First-principles data

HSE06 hybrid DFT run on tetragonal spinel ZnV2O4, biaxial ε_∥ = +3%, (001) plane finished: net moment = 0.00 μB per atom
MACE-MPA-0 (machine-learned potential) run on Nb3WMo3 (Fmm2) finished: energy of formation = -0.04 eV per atom
DFT-LDA run on Cr2CdC (R3m), at the lattice parameters of Cr2AlC finished: density of states within about 0.2 eV of the Fermi level = 0.985 states/eV per atom, mean Fermi velocity = 2.196 10⁵ m/s
M08-SO run on Cu4P3S4 (P-1) finished: calculated band gap = 4.47 eV
optB88-vdW run on C14H8S2 (P21/c), P = 2 GPa finished: hole mass (harmonic mean over directions) = 2.076 m_e
PBEsol+U run on CsNiF3 (Pm-3m) finished: mean electron mass = 2.38 electron masses
r2SCAN meta-GGA run on Pd5Cu2Sb (I4/mmm) finished: volume = 14.7 Å³ per atom
r2SCAN meta-GGA run on GaBPAs (R3m), biaxial ε_∥ = -1.2%, (0001) plane finished: volume = 16.6 Å³ per atom
r2SCAN+D3(BJ) run on C12H16ZnN2S8 (C2/m) finished: calculated smallest direct gap = 1.508 eV
r2SCAN+D3(BJ) run on HfVSnS6 (Cm) finished: largest spin moment on one atom = 1.117 μB
MS-B86bl run on IrSn (Pm-3m) finished: density of states within about 0.4 eV of the Fermi level = 0.869 states/eV per atom
DD-r2SCANH run on Sr2CPNIBr (Pm) finished: calculated band gap = 4.69 eV
DFT (PBEsol) run on Y3GaSe4S2 (P1), under biaxial strain of +3.6% in the (001) plane, other dimensions fixed finished: calculated smallest direct gap = 1.583 eV
HSE06 hybrid DFT run on Rh2Pt4In7Sn (Pm), -1.6% strain applied along the [100] axis finished: density of states within about 0.4 eV of the Fermi level = 0.380 states/eV per atom
r2SCAN+D3(BJ) run on HfVPt2S8 (P2/m) finished: density of states within about 0.4 eV of the Fermi level = 0.352 states/eV per atom, spin polarisation near the Fermi level = 42.53 %, largest spin moment on one atom = 1.270 μB
HSE06+D3 run on C6H8B2Te4 (P-1), P = 0.5 GPa finished: lattice constant a = 4.515 Å, lattice constant b = 6.898 Å, lattice constant c = 10.97 Å, density = 3.108 g/cm³, mean distance to the nearest neighbour = 1.394 Å, shortest distance from Te to its first shell of neighbours = 1.660 Å